Q: What does DFT (PBEsol) give for a Re-on-Ta substitution in wolframite-type TaScO4 (1 in 4) (remark: doubtful: differences from other cells or methods may come from unequal k-meshes, smearings or other settings)?
A: The highest spin moment of any atom is 0.953 μB.

Task: estimate the HSE03 result for alpha-EuB3O6.
Answer: highest spin moment of any atom 5.964 μB

Q: What does HISS give for the (001) surface of Ba2CuP2O8 (C2/m) (13.2 Å film) (remark: not the ground state)?
A: The highest spin moment of any atom is 0.798 μB.

Task: estimate the HISS result for VCl2I (Amm2).
Answer: highest spin moment of any atom 1.873 μB

Q: What does DFT (PBEsol) give for the (110) surface of Ga2V2O7 (C2/m) (4.9 Å film)?
A: The highest spin moment of any atom is 0.754 μB.

Task: estimate the r2SCAN meta-GGA result for a NiCsI3(10-10) slab (P6_3/mmc) (6.8 Å film) (remark: not the ground state).
Answer: highest spin moment of any atom 1.446 μB

Task: estimate the vdW-DF-cx result for AuMnO3 (P2_1/m) (remark: not the ground state; doubtful: the moment doesn't fit the electron count, so bands are partly filled on this k-mesh).
Answer: highest spin moment of any atom 3.538 μB

Q: What does BLYP give for Ni2SrF6 (C2/m)?
A: The highest spin moment of any atom is 1.684 μB.

Task: estimate the vdW-DF2 result for FeCu2SiSe4 (Fmm2).
Answer: highest spin moment of any atom 2.963 μB

Task: estimate the HSE06 hybrid DFT result for F substituting for O (site 4 of 12) in BaPdI4O12 (P1) (8.33% F) (remark: doubtful: the result may have an error that comes from the set-up or the analysis).
Answer: highest spin moment of any atom 0.164 μB

Q: What does BEEF-vdW give for an atomically thin sheet of MnCa2I6 (R-3) (1 layer)?
A: The highest spin moment of any atom is 4.406 μB.

Q: What does HISS give for a (100)-cut slab of Ir2Mg2Sr (about 11 Å thick (on the ordered crystal's own axes), with Ru for the outermost Ir)?
A: The highest spin moment of any atom is 1.561 μB.

Q: What does r2SCAN meta-GGA give for CoUPb2O6 (Fm-3m)?
A: The highest spin moment of any atom is 2.560 μB.

Q: What does DFT-LDA give for the neutral Li interstitial in IrScBaO6 (P312) (27-atom cell)?
A: The highest spin moment of any atom is 0.001 μB.

Q: What does mBEEF give for PuRb2Cl6 (P-3m1)?
A: The highest spin moment of any atom is 4.204 μB.

Q: What does BLYP give for ZrV2MgO6 (R3)?
A: The highest spin moment of any atom is 1.814 μB.